Calculations on the V_Si–S complex in TaSi2 in No. 180 with PBEsol on rescaled r2SCAN geometries (remark: not checked against measurements) yield a log10 of the vacancies per host atom needed to trap half of the S (100 °C) of -85.7, a log10 of the vacancies per host atom needed to trap half of the S (400 °C) of -47.5 and a log10 of the vacancies per host atom needed to trap half of the S (800 °C) of -29.7.
With r2SCAN, we obtain for the V_Ir–S complex in IrSi in No. 62 (remark: not checked against measurements) a log10 of the vacancies per host atom needed to trap half of the S (100 °C) of -31.6, a log10 of the vacancies per host atom needed to trap half of the S (400 °C) of -17.8 and a log10 of the vacancies per host atom needed to trap half of the S (800 °C) of -11.5.